DFT results

Compound & Space group & Method & Volume [Å³/atom] \\
\hline
ClFeH2O2 & C2/m & r²SCAN+rVV10 & 12 \\
lead zinc tungstate (Pb2ZnWO6) & C2 & r²SCANh & 14 \\
GeKLaS4 & P21 & PBE & 28 \\
CdEr2Ge2 & P4/mbm & r2SCAN & 22 \\
Au3CuNa2 & R-3m & r2SCAN & 19 \\
CuH6K2Na & I4/mmm & r2SCAN & 14 \\
C2MgN2Ni & R-3m & r2SCAN & 12 \\
CuHg2GaTe4 & I-42m & r2SCAN & 31 \\